Compound  Case  Functional  Remark  Result
Se-site Ge in free-standing 2H-WSe2 single layer  -  r2SCAN+rVV10  -  most stable charge state for E_F at midgap -1 e
w-Al0.83Sc0.17N:Gd with Gd at 16.7% of cation sites  σ = 0, Al32Sc8Gd8N48 SQS (one configuration), lowest path found for P reversal of 48 f.u., no constraint on the path  DFT-PBEsol  not checked against measurements  switching barrier E_b 42.2 meV per formula unit
w-GaN:Gd with Gd at 33.3% of cation sites  (0001) film, biaxial strain ε = +2%, one quasi-random cation arrangement in a Ga32Gd16N48 cell  r2SCAN+rVV10  not checked against measurements  longitudinal sound velocity v_33^D 5.87 km/s
N-doped amorphous In-Ga-O (one N_O, In:Ga = 1:1)  O site, originally CN = 3 with r(O–In) = 2.05, 2.06, 2.09 Å  DFT (r2SCAN)  a learned potential made the glass; not checked against measurements, and a related check on crystals missed; a single hole may be bound too weakly; one site in one model  (+1/0) charge transition level below the CBM 0.14 eV; (0/−1) charge transition level below the CBM 0.18 eV; (+1/0) charge transition level above the VBM 1.28 eV; (0/−1) charge transition level above the VBM 1.24 eV
AlH2(hfac) adsorbed on Al-terminated θ-CuAl2(001)  hfac: hexafluoroacetylacetonate  RPBE//rev-vdW-DF2  the same calculation in rev-vdW-DF2 missed its lab check  adsorption energy, with more negative values meaning stronger binding -1.09 eV; formation energy relative to Al(s), H2O(g), CH4(g), HF(g) and H2(g) 9.41 eV
Al-doped anatase TiO2 with 2 Al on the Ti sublattice and 2 Li at interstitial sites per 8 f.u.  most stable configuration found, fully relaxed cell  DFT (LDA)  the same calculation in r2SCAN+rVV10 missed its lab check; these methods wrongly put other TiO2 phases below rutile  total-energy difference (this phase minus rutile) -93.0 meV per formula unit
Pt/1H-MoTe2 monolayer with one upper-face Te monovacancy (one Pt atom, no substrate)  -  RPBE on r2SCAN+rVV10 geometries  not checked against measurements; from below, a trap on the path costs more to leave  activation energy for passing through the sheet from above, starting from the landing site 3.14 eV; penetration barrier from below, relative to the landing site 0.64 eV
the gas-phase reaction Zn(OtBu)2 + HF → ZnF(OtBu) + tBuOH  -  ωB97M(2)//PBE0-D3(BJ)  not checked against measurements  molar enthalpy of reaction, Δ_rH_m, at 298 K -25.4 kJ/mol